First-principles data

compound, space group, case, experiment, theory, remark, enthalpy of formation [eV per atom]
ScCo6InN2, P4/mmm, -, -, PET-OMat-S (machine-learned potential), -, -0.2
NbSn3S7Se, P3m1, -, -, DFT (PBEsol), doubtful: it includes the strain energy of another functional's geometry, -0.5
Nb2O5, I4/mmm, -, Nb2O5 (phase not stated): formation enthalpy = -463.2 kcal/mol (298 K), SevenNet-0 (machine-learned potential), -, -2.5
Ti4CoIr3Sb4, P-43m, -, -, MACE-MPA-0 (machine-learned potential), -, -0.7
CsRbPb2Br6, P4/mmm, -, -, vdW-DF-cx, doubtful: it includes the strain energy of another functional's geometry, -1.6
Sc4Ga3PN8, Pm, -, -, DFT-LDA, doubtful: it includes the strain energy of another functional's geometry, -1.2
W3Mo5N8, P3m1, -, -, DFT (PBE), -, -0.3
LuTaO4, P-4m2, -, -, MACE-MPA-0 (machine-learned potential), -, -3.3
TiPdGe, P4/nmm, -, -, r2SCAN meta-GGA, -, -0.4
BaNi2GeSi, I4mm, -, -, DFT (PBEsol), doubtful: it includes the strain energy of another functional's geometry, -0.5
Zn6SSe5, Cm, -, -, PET-OMAD-S (machine-learned potential), -, -0.7
SbAlPAs, Cc, -, -, DFT (PBEsol), -, -0.1
Ge2TiO6, I4/mmm, -, -, MACE-MPA-0 (machine-learned potential), -, -1.8
orthorhombic tridymite (SiO2), C2221, -, "SiO2 (α): formation enthalpy = -910.7 kJ/mol (single crystal, 298.15 K, calorimetry)", WC, -, -2.8
Zn2SnGeO6, R3, -, -, DFT (PBE), doubtful: it includes the strain energy of another functional's geometry, -1.5
Pb2ZrNbO6, Pmm2, -, -, SevenNet-l3i5 (machine-learned potential), -, -2.2
Pb2HfTiO6, P4/mmm, -, -, DFT (PBE), -, -2.3
CoNiPbS4, Cm, -, -, r2SCAN meta-GGA, doubtful: it includes the strain energy of another functional's geometry, -0.3
Y3NiB4, Immm, -, -, DFT (PBE), -, -0.2
CaEuTi2O6, I-42m, -, -, DFT-LDA, -, -3.6
WO3, P-421m, -, "WO3 (P21/c): formation enthalpy = -200.84 kcal/mol (298 K, yellow form)", DFT (PBEsol), -, -2.2
WSeTe, P-3m1, P-3m1 order with 25% unlike pairs, -, DFT (PBE), doubtful: it includes the strain energy of another functional's geometry, -0.2
Hf2CoPt3Si4, C222, -, -, MACE-MPA-0 (machine-learned potential), -, -0.8
zinc blende SiC, -, -, "formation enthalpy = -62.7 kJ/mol, or -0.325 eV/atom (3C, 298 K)", DFT (PBEsol), -, -0.3
PbNi3SnS2, R-3m, -, -, RPBE, -, -0.3
rock salt NbN, -, -, NbN (phase not stated): formation enthalpy = -246.7 kJ/mol (298 K), PW91, -, -1.0
Cu4In3AlO8, P2/m, -, -, DFT (PBEsol), -, -1.4
MgCd5O6, P31m, -, -, PBEsol+D3(BJ), doubtful: it includes the strain energy of another functional's geometry, -1.3
MgBi2SnO6, Cm, -, -, BLYP, doubtful: it includes the strain energy of another functional's geometry, -1.6
Mg5CdO6, Cm, -, -, r2SCAN+D3(BJ)-ATM, doubtful: it includes the strain energy of another functional's geometry, -2.6
CdZnS2, P-4m2, -, -, PET-MAD-S 1.6+D3(BJ) (machine-learned potential), -, -0.9
NbW3Se8, P-6m2, -, -, DFT-LDA, doubtful: it includes the strain energy of another functional's geometry, -0.6